Calculated properties

Pd₂AgAu (P2/m, no. 10); SevenNet-0 (machine-learned potential); lowest optical phonon frequency at Γ (imaginary shown as negative): 51.36 cm^-1
Sc₂S₂Te (Immm, no. 71); DFT-PBEsol; transverse elastic wave velocity in the polycrystal: 2.883 km/s; elastic Debye temperature θD: 329.7 K
MnFe₇ (Fm3̄m, no. 225); WC; magnetic moment: 2.63 Bohr magnetons per atom
CsHSe (P21/m); DFT-PBEsol; ΔHf: -0.72 eV/atom [experimental value: CsHSe (Pm-3m): formation enthalpy -36.7 kcal/mol (298 K)]